First-principles data

## SiHI2 adsorbed on Si-terminated CoSi2(111) precovered with 16.1 Si per nm², 1.12 nm² cell
optB88-vdW//rev-vdW-DF2 results
remark: the same calculation in rev-vdW-DF2 missed its lab check on clean surfaces
E_f [HI(g)/SiH4(g)/H2(g) reference]: -2.43 eV

## a-BN with sp² hybridization, one Ne atom, bottleneck geometry for a single cell: centre to nearest atom of the empty glass 2.01 Å, ring composition 7 B and 7 N, shortest guest–glass separation Ne···N 2.27 Å
r2SCAN+rVV10 results
remark: not checked against measurements; the glass is a bond-switching model
ETS − E_gas for permeation (TS: highest point of the easiest path through the glass, gas: free-gas reference state): 1.94 eV
diffusion barrier (highest point on the lowest-barrier path through the glass, relative to the lowest-energy site): 2.12 eV
ZPE-corrected minus uncorrected permeation barrier: 0.04 eV

## the reaction SiH2Cl* → SiH2* + Cl* on Si-terminated C49-TiSi2(021) (axes a < c < b)
r2SCAN+rVV10//rev-vdW-DF2 results
remark: not checked against measurements
reaction energy at infinite separation of the adsorbed species: -0.45 eV

## Ti single atom on a free-standing 1H-WSe2 monolayer with a single O-for-Se substitution in the top Se layer, deposited from above, final relaxed position
r2SCAN+rVV10 results
remark: this method missed its lab check
height relative to the layer mid-plane (negative below): 2.15 Å

## gas-phase ion-pair formation e⁻ + HfCp2(NH2) → HfCp2⁺ + NH2⁻ + e⁻
PBE0-D3(BJ)//ωB97X-D3(BJ) results
remark: not checked against measurements
thermodynamic threshold energy at 0 K: 9.20 eV

## bare W(110) slab, reaction Hf(NEtMe)4 → C12H31HfN4* + H* (by C-H scission; Hf(NEtMe)4 = tetrakis(ethylmethylamido)hafnium) at a full inhibitor layer of trimethoxy(propyl)silane (bound by Si(nPr)(OMe)3 → SiC5H13O2* + CH2O* + ½ H2; 2.0 per nm²), 1.48 nm² supercell
rev-vdW-DF2//r2SCAN+rVV10 results
remark: not checked against measurements; a product has no bond to the surface, and might desorb; the inhibitors move aside, over an unknown barrier
reaction energy from the separated reactants to the adsorbed products: 0.25 eV

## iridium (111) surface with adsorbed NO, surface cell area 1.03 nm²
r2SCAN+rVV10//rev-vdW-DF2 results
remark: lies above a mixture of thinner and denser layers in rev-vdW-DF2
average adsorption energy per adsorbate at a coverage of 12.6 nm⁻² (negative if bound): -1.92 eV
average adsorption energy per adsorbate at a coverage of 13.6 nm⁻² (negative if bound): -1.77 eV

## BO_ads → B_ads + O_ads on the (10-15) surface of ruthenium
rev-vdW-DF2 results
remark: the barrier may be too low, as DFT didn't follow the whole path
length of the breaking B-O bond in the transition state: 2.32 Å
ν‡ (magnitude of the imaginary frequency, fixed slab): 204 cm^-1
net QTAIM charge on the adsorbate in the transition state: -0.72 e
zero-point vibrational energy correction to the forward reaction barrier: -0.03 eV